compound	symmetry	functional	formation energy from the elements [eV per atom]
Ba2AsTaO6	P4/mmm	DFT (PBEsol)	-2.60